Q: What does HSE06 hybrid DFT give for C13H15FN2O3 in P-1, triclinic?
A: The calculated smallest direct band-gap energy Eg,dir is 3.46 eV and the calculated Eg (with SOC) is 3.46 eV.

Task: estimate the r2SCAN+rVV10 result for BaCu2Te2 in Fddd.
Answer: hole effective mass along [100] 0.20 m₀, hole effective mass along [001] 0.90 m₀ and hole effective mass along the b axis 2.0 m₀